DFT results

Crystal, Symmetry, System, Theory, Remark, Result
SrHgO2(10-10) surface, R-3m, film thickness 11.0 Å, r2SCAN, -, surface energy 1.07 J/m²
RuTlF6, R-3m, -, PBEsol, -, atomic volume 16.0 Å3/atom
Cd3Zn3S2Se4, Pm, -, r2SCAN, -, effective mass of electrons 0.13 m₀
Sr2MgAu3Al4, P-4m2, "neutral antisite Au on the Al sublattice (AuAl) (site 2 of 3), 30-site supercell", r2SCAN, -, average outward displacement of the defect's nearest neighbors 0.163 Å; largest atomic shift in the host crystal 0.167 Å
Cs2Na2Mg3CdSb4, Cm, -, PBEsol, -, effective mass of electrons 0.18 m₀
HfAu2Al(10-10) surface, P6_3/mmc, film thickness 11.4 Å, r²SCAN+SOC, doubtful, electronic density of states near the Fermi level (within about 0.2 eV) 0.469 states/eV per atom
Ni2AlSi2Ge, P2_1, -, PBEsol, -, atomic volume 13.3 Å3/atom
V3W4C2N5, P3m1, "Si-on-C substitution (Si_C) (site 1 of 2), doped with 25% silicon", PBEsol, -, electronic density of states near the Fermi level (within about 0.4 eV) 0.367 states/eV per atom
AgCu2Cl4, P-42m, "neutral vacancy on the Ag sublattice (VAg), pure-element reservoirs, 28-atom supercell", r²SCAN+rVV10, -, defect formation enthalpy ΔHf 0.68 eV
MoSn4S10, C2/m, -, r²SCAN+rVV10, -, net magnetic moment μ 0.13 μB per atom
SrReF6(110) surface, Fm-3m, film thickness 9.2 Å, HSE06, -, calculated band gap Eg 1.91 eV
BaSnBi2, -, "slab cut parallel to the (001) plane, ≈9-Å-thick layer with the outermost Bi substituted by Sb, indices in the ordered crystal's lattice basis", HSE06, -, workfunction 3.57 eV
K2IrO4, C2/m, -, PBEsol, "doubtful: differences from other cells or methods may come from unequal k-meshes, smearings or other settings", highest spin moment of any atom 0.365 μ_B
Li4Ga4S4Te3Se, P1, -, PET-OMat-S (machine-learned potential), -, compression modulus 34 GPa
Hf2NbMo3, R-3m, "Ta-on-Hf substitution (TaHf), 1 in every 8 substituted", r2SCAN, -, substitution energy E_sub 0.37 eV
InGa3TeSe3, Cm, -, r²SCAN+D4, -, ΔEf -0.57 eV/atom
NiAl2, Immm, "(100) surface, 6.2 Å film", MEAM (force field), -, surface energy 1.56 J/m²
BiPO4, Cmcm, -, HSE06, -, calculated Eg (direct) 5.485 eV
YPd2ZnGa2, P-3m1, -, HISS, -, calculated band gap Eg 0.00 eV
GeBiTe3, P-1, "P-on-Ge substitution (PGe), 1 in every 6 substituted", PBEsol, -, substitution energy E_sub 0.61 eV
Y2Cu2Te, P-6m2, "Mn substituting for Cu (site 2 of 2), 5.56% Mn", TASK, -, electronic density of states near the Fermi level (within about 0.4 eV) 0.487 states/eV per atom; near-EF spin polarization -14.04 %; highest spin moment of any atom 4.010 μ_B
AcOCl, P4/nmm, "(100) surface, 6.3 Å film", PBEsol, -, calculated band gap Eg 3.44 eV
AgZn2MnS4, I-42m, "Sb-on-S substitution (SbS), 1 in every 16 substituted", TM, -, electronic density of states near the Fermi level (within about 0.4 eV) 0.283 states/eV per atom; near-EF spin polarization 78.04 %; total spin moment ms of the cell 15 μ_B; highest spin moment of any atom 3.859 μ_B
NbWTi2O8, Cmm2, "neutral H at an interstitial site (H_i), 24-site supercell", r2SCAN, -, electronic density of states near the Fermi level (within about 0.4 eV) 0.449 states/eV per atom